Calculated properties

## Cl_i in a-InGaZnO4 (quench rate 270 K/ps), charge -1, as a chloride ion, with Cl bonded to In at 2.58 Å, In at 2.71 Å
r2SCAN results
remark: a learned potential made the glass
highest harmonic wavenumber of the defect's atoms, with the host held: 217 cm-1
Bader charge of that Cl: -0.68 e